According to DFT (PBEsol), MnFeNi2 (Pmmm) (-1.5% biaxial strain in the (010) plane) has a lattice parameter a of 2.440 angstrom, a lattice parameter b of 3.587 angstrom, a c-axis length of 4.875 angstrom, a volumetric mass density of 8.882 g/cc, an average distance from each atom to its closest neighbor of 2.423 angstrom and a smallest first-neighbour distance of iron of 2.437 angstrom.
At the DFT (PBE) level, ordered ZnS0.5Se0.5 (R3m) shows a lattice parameter a of 3.947 angstrom, a c-axis length of 19.36 angstrom, a volumetric mass density of 4.611 g/cc, an average distance from each atom to its closest neighbor of 2.387 angstrom, a smallest first-neighbour distance of zinc of 2.353 angstrom and a distance from zinc to the furthest atom in its first coordination sphere of 2.479 angstrom.
At the DFT (PBEsol) level, KCuH3 (potassium copper hydride) (I4/mcm) (ε_[110] = +1.2%, uniaxial) shows a lattice parameter a of 5.650 angstrom, a c-axis length of 6.962 angstrom, a volumetric mass density of 3.159 g/cc, a smallest first-neighbour distance of potassium of 2.667 angstrom, a distance from potassium to the furthest atom in its first coordination sphere of 2.825 angstrom and an avg. transverse strain ε_T of -0.677 %.
According to DFT (PBE), ordered Hf0.5Zr0.5N (P4/mmm) has a lattice parameter a of 3.229 angstrom, a c-axis length of 4.563 angstrom, a volumetric mass density of 10.39 g/cc and an average distance from each atom to its closest neighbor of 2.281 angstrom.